Calculated properties

PBEsol on HSE06 geometries predicts that the N_B-Mg_B complex in h-BN (at the measured lattice, charge 0, spin 1/2, about C1 symmetry, nucleus: B with 3 N at 1.43 to 1.47 Å, 2.45 Å from the atom with the most spin) has an a_iso(¹¹B) of -2.44 MHz, a ¹¹B anisotropic hyperfine constant b (A∥ = a + 2b) of 0.55 MHz, a ¹¹B quadrupolar coupling constant CQ of 3.17 MHz and a N↑ − N↓ in the atom's Voronoi cell of 0.010 electrons. PBEsol on HSE06 geometries gives B on C's site next to Cl on C's site in 4H-SiC (P63mc) (4H polytype, charge -1, spin 1/2, on the hexagonal site of C and the quasi-cubic site of C, about C1 symmetry, nucleus: B with 4 Si at 1.86 to 1.93 Å, part of the defect, 5.34 Å from the atom with the most spin) an a_iso(¹¹B) of -0.04 MHz, a ¹¹B anisotropic hyperfine constant b (A∥ = a + 2b) of 0.24 MHz, a ¹¹B quadrupolar coupling constant CQ of -0.38 MHz and a N↑ − N↓ in the atom's Voronoi cell of 0.002 electrons. DD-PBE0 on HSE06 geometries predicts that the Ti_Si-B_Si complex in β-Si3N4 (charge 0, spin 1/2, about Cs symmetry, nucleus: B with 4 N at 1.57 to 1.63 Å, part of the defect, 1.63 Å from the atom with the most spin) has an a_iso(¹¹B) of -16.6 MHz, a ¹¹B anisotropic hyperfine constant b (A∥ = a + 2b) of 2.01 MHz, a ¹¹B quadrupolar coupling constant CQ of -0.60 MHz and a N↑ − N↓ in the atom's Voronoi cell of -0.011 electrons.